DFT results

Task: estimate the r2SCAN+rVV10 result for the band of the bend of CH bonded to two C and Hf (the 5th highest in wavenumber of 6 such; 2 modes per cell) at the reacting site before the step O-H* + (O)2Hf(C5H5)(NMe2)* → (O)3Hf(C5H5)* + HNMe2 (earlier: HfCp(NMe2)3 binds at O-H and loses NMe2 as HNMe2, then the grafted group loses NMe2 as HNMe2 to another O-H) on amorphous SiO2 with 4.1 OH per nm² (1.5 nm² cell) (remark: such values missed their lab check in r2SCAN+rVV10; one small patch, and a learned potential made the glass).
Answer: intensity-weighted ⟨ν̃_harm⟩ 923 cm-1 and ν̃_harm with H replaced by ²H 749 cm-1

Q: What does r2SCAN+rVV10 give for the band of the O-H stretch of hydrogen-bonded OH bonded to two Hf (the 2nd highest in wavenumber of 3 such; one mode per cell) at the reacting site after the step O-H* + TaCl5 → O-TaCl4* + HCl on hydroxylated monoclinic HfO2(-111) with terminal and bridging OH densities of 2.3 and 2.3 nm⁻² respectively (1.3 nm² surface cell) (remark: such values missed their lab check in r2SCAN+rVV10; the product may have lower forms)?
A: The harmonic normal-mode frequency is 3326 cm-1 and the ν̃_harm with H replaced by ²H is 2423 cm-1.

Task: estimate the r2SCAN+rVV10 result for the band of the antisymmetric C-H stretch of CH3 bonded to In (4 modes per cell) at the reacting site after the step InMe3 → InMe2* + Me* on uncovered (0001) face of ruthenium (1.0 nm² surface cell) (remark: such values missed their lab check in r2SCAN+rVV10; the product may have lower forms).
Answer: intensity-weighted ⟨ν̃_harm⟩ 3122 cm-1, 0→1 transition wavenumber (Morse oscillator estimate) 2992 cm-1 and ν̃_harm with H replaced by ²H 2312 cm-1